First-principles data

At the PET-OMat-S (machine-learned potential) level, Co8Ti (I4/mmm) shows a bulk modulus of 179 GPa.